DFT results

[DFT-r2SCAN] Cu2HgIn3 (Pmma): atomic volume = 20.6 Å³ per atom
[DFT-r2SCAN] Cu₂BeZn (P4/mmm): atomic volume = 11.0 Å³ per atom